Crystal	Space group	Case	Functional	Remark	Result
MnPbSb2O8	Cmmm	on the lattice of MnSnSb2O8	GGA-PBEsol	doubtful	Hill shear modulus 61.23 GPa; Young's modulus E in the Hill approximation 163.9 GPa; Poisson's ratio (Hill) 0.339; polycrystalline longitudinal sound velocity 5.841 km s⁻¹; shear sound speed (polycrystalline) 2.884 km s⁻¹; Θ_D (elastic) 422.1 K
Ca3AlN3	Cmcm	-	SevenNet-l3i5 (machine-learned potential)	-	Hill shear modulus 39.62 GPa; Young's modulus E in the Hill approximation 101.6 GPa; Poisson's ratio (Hill) 0.282; polycrystalline longitudinal sound velocity 6.809 km s⁻¹; shear sound speed (polycrystalline) 3.751 km s⁻¹; Θ_D (elastic) 494.5 K
AsAt3	R-3	-	PET-MAD-S 1.6+D3(BJ) (machine-learned potential)	-	Hill shear modulus 6.85 GPa; Young's modulus E in the Hill approximation 16.84 GPa; elastic stiffness constant C11 23.12 GPa; elastic stiffness constant C12 6.13 GPa; elastic stiffness constant C13 4.87 GPa; elastic stiffness constant C33 16.66 GPa
Ni3Ag2PtCu9	Cm	-	EAM (force field)	-	Hill shear modulus 33.20 GPa; Young's modulus E in the Hill approximation 91.31 GPa; Poisson's ratio (Hill) 0.375; polycrystalline longitudinal sound velocity 4.055 km s⁻¹; shear sound speed (polycrystalline) 1.813 km s⁻¹; Θ_D (elastic) 261.0 K